Compound	System	Functional	Remark	Result
Ge(111)/NiGe(101) heterointerface with As atoms occupying Ge sites	0.9×10¹⁴ cm⁻²	r2SCAN meta-GGA	an idealized interface; this method failed its lab check	solute segregation energy ΔE_seg referenced to a bulk-like site in Ge -1.13 eV; impurity segregation energy (interface minus bulk NiGe) -0.50 eV; Δφ_Bn, doped minus clean interface 0.10 eV
Ge_Si at the GaP/Si(001) heterointerface	0.84×10¹⁴ cm⁻²	r2SCAN meta-GGA	-	solute segregation energy ΔE_seg referenced to a bulk-like site in Si -0.03 eV; change in ΔE_v and ΔE_c (GaP − Si) -0.01 eV
B replacing Al or Ga at the interface of AlN grown on GaN(0001)	2.85×10¹⁴ cm⁻²	HSE06 hybrid DFT	-	impurity segregation energy (interface minus bulk GaN) 0.00 eV; impurity segregation energy (interface minus bulk AlN) -0.12 eV; partitioning energy (bulk AlN minus bulk GaN) 0.11 eV
P in place of N at the interface of AlN on GaN(0001)	0.71×10¹⁴ per cm²	r2SCAN meta-GGA	-	impurity segregation energy (interface minus bulk GaN) 0.00 eV; impurity segregation energy (interface minus bulk AlN) -1.39 eV; shift of the VBO and CBO (AlN − GaN) -0.05 eV
Mn replacing Ga or In at the interface of In₀.₂₅Ga₀.₇₅As grown on GaAs(001)	1.56×10¹⁴ cm⁻²	r2SCAN meta-GGA	-	impurity segregation energy (interface minus bulk GaAs) -0.24 eV; impurity segregation energy (interface minus bulk In₀.₂₅Ga₀.₇₅As) 0.02 eV; partitioning energy (bulk In₀.₂₅Ga₀.₇₅As minus bulk GaAs) -0.26 eV
Ge on (001) Si with In substitution for either Ge or Si at the interface	1.69×10¹⁴ cm⁻²	HSE06 hybrid DFT	-	solute segregation energy ΔE_seg referenced to a bulk-like site in Si -0.58 eV; solute segregation energy ΔE_seg referenced to a bulk-like site in Ge 0.07 eV; transfer energy from bulk Si to bulk Ge -0.65 eV
Si(111)/NiSi(100) heterointerface with Al atoms occupying Si sites	1.3×10¹⁴ cm⁻²	HSE06 hybrid DFT	the contact is strongly strained; the reference site may not be converged; an idealized interface; the same calculation in r2SCAN failed its lab check	solute segregation energy ΔE_seg referenced to a bulk-like site in Si -1.79 eV; impurity segregation energy (interface minus bulk NiSi) -0.44 eV; relative solute energy in bulk NiSi (solute in bulk Si taken as zero) -1.34 eV
Ge(111)/PdGe(001) heterointerface with Ga atoms occupying Ge sites	1.2×10¹⁴ cm⁻²	HSE06 hybrid DFT	an idealized interface; the same calculation in r2SCAN failed its lab check	solute segregation energy ΔE_seg referenced to a bulk-like site in Ge -0.98 eV; impurity segregation energy (interface minus bulk PdGe) -0.15 eV; relative solute energy in bulk PdGe (solute in bulk Ge taken as zero) -0.84 eV
Cu interstitial at the interface between Ge and the Si(110) substrate	1.59×10¹⁴ cm⁻²	HSE06 hybrid DFT	another sort of site lies lower	solute segregation energy ΔE_seg referenced to a bulk-like site in Si 0.04 eV; solute segregation energy ΔE_seg referenced to a bulk-like site in Ge -0.27 eV; transfer energy from bulk Si to bulk Ge 0.30 eV
Ge(001)/NiGe(010) heterointerface with B atoms occupying Ge sites	0.78×10¹⁴ cm⁻²	r2SCAN meta-GGA	an idealized interface; this method failed its lab check	solute segregation energy ΔE_seg referenced to a bulk-like site in Ge -0.63 eV; impurity segregation energy (interface minus bulk NiGe) -0.80 eV
interstitial Na at the GaP/Si(001) interface	0.84×10¹⁴ cm⁻²	r2SCAN meta-GGA	-	solute segregation energy ΔE_seg referenced to a bulk-like site in Si 0.02 eV; impurity segregation energy (interface minus bulk GaP) -0.13 eV
Ge(001)/NiGe(010) heterointerface with Te atoms occupying Ge sites	1.55×10¹⁴ cm⁻²	r2SCAN meta-GGA	a lone dopant may differ; an idealized interface; this method failed its lab check	solute segregation energy ΔE_seg referenced to a bulk-like site in Ge -1.34 eV; impurity segregation energy (interface minus bulk NiGe) -0.53 eV; relative solute energy in bulk NiGe (solute in bulk Ge taken as zero) -0.81 eV
Al in place of Si at the interface of CoSi2(001) on Si(001), with half a plane of Co	0.84×10¹⁴ per cm²	r2SCAN meta-GGA	the contact is strongly strained; an idealized interface; this method failed its lab check	solute segregation energy ΔE_seg referenced to a bulk-like site in Si -1.14 eV; impurity segregation energy (interface minus bulk CoSi₂) -0.26 eV
substitutional C on the As site at the TiN(001)/In₀.₅Ga₀.₅As(001) interface	1.44×10¹⁴ cm⁻²	HSE06 hybrid DFT	the reference site may not be converged; an idealized interface; the same calculation in r2SCAN failed its lab check on Si and Ge	impurity segregation energy (interface minus bulk In₀.₅Ga₀.₅As) -0.81 eV
Te in place of Ge or Si at the interface of Si on Si0.75Ge0.25(001)	0.83×10¹⁴ per cm²	r2SCAN meta-GGA	the alloy is an ordered stand-in	impurity segregation energy (interface minus bulk Si₀.₇₅Ge₀.₂₅) 0.01 eV; solute segregation energy ΔE_seg referenced to a bulk-like site in Si -0.04 eV
S in place of P at the interface of In0.5Al0.5P on In0.5Ga0.5P(001)	0.78×10¹⁴ per cm²	r2SCAN meta-GGA	-	impurity segregation energy (interface minus bulk In₀.₅Ga₀.₅P) 0.00 eV; impurity segregation energy (interface minus bulk In₀.₅Al₀.₅P) 0.00 eV
Co-for-Ti substitution at the TiSi₂(010)/Si(001) interface, TiSi₂ in the C54 phase	0.67×10¹⁴ cm⁻²	r2SCAN meta-GGA	another sort of site lies lower; the contact is strongly strained; an idealized interface; this method failed its lab check	ΔE_seg from C54-TiSi₂ -1.27 eV
Cl_i at the NiSi(100)/Si(111) interface	1.3×10¹⁴ cm⁻²	r2SCAN meta-GGA	another sort of site lies lower; the contact is strongly strained; a lone dopant may differ; an idealized interface; this method failed its lab check	solute segregation energy ΔE_seg referenced to a bulk-like site in Si -1.41 eV; impurity segregation energy (interface minus bulk NiSi) -3.44 eV; relative solute energy in bulk NiSi (solute in bulk Si taken as zero) 2.03 eV
Si(001)/NiSi(010) heterointerface with B atoms occupying Si sites	0.84×10¹⁴ cm⁻²	r2SCAN meta-GGA	an idealized interface; this method failed its lab check	solute segregation energy ΔE_seg referenced to a bulk-like site in Si -1.07 eV; impurity segregation energy (interface minus bulk NiSi) -1.47 eV; Δφ_Bn, doped minus clean interface 0.05 eV
H as an interstitial at the interface of ScSi(010) on Si(001)	1.69×10¹⁴ per cm²	HSE06 hybrid DFT	an idealized interface; the same calculation in r2SCAN failed its lab check	solute segregation energy ΔE_seg referenced to a bulk-like site in Si -2.04 eV; impurity segregation energy (interface minus bulk ScSi) 0.06 eV; relative solute energy in bulk ScSi (solute in bulk Si taken as zero) -2.11 eV
As_Si at the C49-TiSi₂(021)/Si(110) interface	0.6×10¹⁴ cm⁻²	r2SCAN meta-GGA	the contact is strongly strained; the reference site may not be converged; an idealized interface; this method failed its lab check	solute segregation energy ΔE_seg referenced to a bulk-like site in Si -1.11 eV; E_interface − E_bulk(C49-TiSi₂) of the dopant -0.94 eV
Si(111)/TiSi(001) heterointerface with Al atoms occupying Si sites	1.95×10¹⁴ cm⁻²	HSE06 hybrid DFT	a nearly equal site gives another shift; the contact is strongly strained; an idealized interface; the same calculation in r2SCAN failed its lab check	solute segregation energy ΔE_seg referenced to a bulk-like site in Si -1.12 eV; impurity segregation energy (interface minus bulk TiSi) -0.58 eV; relative solute energy in bulk TiSi (solute in bulk Si taken as zero) -0.54 eV
Sb substituting for Si at the TiN(001)/Si(001) interface	1.35×10¹⁴ cm⁻²	HSE06 hybrid DFT	a nearly equal site gives another shift; the reference site may not be converged; a lone dopant may differ; an idealized interface; the same calculation in r2SCAN failed its lab check	solute segregation energy ΔE_seg referenced to a bulk-like site in Si -1.31 eV
N in place of Si at the interface of Sc3Si5(11-20) on Si(001)	1.12×10¹⁴ per cm²	HSE06 hybrid DFT	another sort of site lies lower; an idealized interface; the same calculation in r2SCAN failed its lab check	impurity segregation energy (interface minus bulk Sc₃Si₅) -0.16 eV
Ga in place of Ge or Si at the interface of Si on Si0.75Ge0.25(001)	0.83×10¹⁴ per cm²	r2SCAN meta-GGA	the alloy is an ordered stand-in	impurity segregation energy (interface minus bulk Si₀.₇₅Ge₀.₂₅) 0.03 eV; solute segregation energy ΔE_seg referenced to a bulk-like site in Si -0.10 eV
Si₀.₅Ge₀.₅/Ge(001) heterojunction with an interfacial Ge or Si atom replaced by As	0.78×10¹⁴ cm⁻²	r2SCAN meta-GGA	the alloy is an ordered stand-in	solute segregation energy ΔE_seg referenced to a bulk-like site in Ge -0.10 eV; impurity segregation energy (interface minus bulk Si₀.₅Ge₀.₅) 0.07 eV
S in place of P at the interface of TiN(001) on InP(001)	0.72×10¹⁴ per cm²	r2SCAN meta-GGA	the reference site may not be converged; an idealized interface; this method failed its lab check on Si and Ge	impurity segregation energy (interface minus bulk InP) -1.21 eV
Al in place of Si at the interface of TiN(001) on Si(001)	0.67×10¹⁴ per cm²	r2SCAN meta-GGA	an idealized interface; this method failed its lab check	solute segregation energy ΔE_seg referenced to a bulk-like site in Si -1.71 eV; Δφ_Bn, doped minus clean interface 0.08 eV
Cu as an interstitial at the interface of SiO2 on Si0.75Ge0.25(001)	1.66×10¹⁴ per cm²	r2SCAN meta-GGA	a nearly equal site gives another shift; an idealized interface; this method failed its lab check	impurity segregation energy (interface minus bulk Si₀.₇₅Ge₀.₂₅) 0.10 eV
C in place of N at the interface of In0.25Ga0.75N on GaN(0001)	2.85×10¹⁴ per cm²	r2SCAN meta-GGA	-	impurity segregation energy (interface minus bulk GaN) -0.20 eV; impurity segregation energy (interface minus bulk In₀.₂₅Ga₀.₇₅N) 0.00 eV; partitioning energy (bulk In₀.₂₅Ga₀.₇₅N minus bulk GaN) -0.21 eV
Ni_Ti substitutional defect at the Si(110)/C49-TiSi₂(021) interface	0.6×10¹⁴ cm⁻²	r2SCAN meta-GGA	another sort of site lies lower; a nearly equal site gives another shift; the contact is strongly strained; an idealized interface; this method failed its lab check	E_interface − E_bulk(C49-TiSi₂) of the dopant -1.26 eV
In_Ga at the ErAs(001)/GaAs(001) interface with As termination	1.56×10¹⁴ cm⁻²	r2SCAN meta-GGA	an idealized interface; this method failed its lab check on Si and Ge	impurity segregation energy (interface minus bulk GaAs) -0.21 eV